Simulation summary

Compound & Case & Functional & Shortest adsorbate-surface Si(ads)···S(surf) contact (non-bonded) [angstrom] & Largest change in Si-Cl bond length on adsorption [angstrom] & Largest change in Si-H bond length on adsorption [angstrom] \\
\hline
SiH2Cl2 adsorbed on a free monolayer of WS2 & coverage 0.72 per nm², intact & r²SCAN+rVV10 & 3.67 & 0.002 & 0.001 \\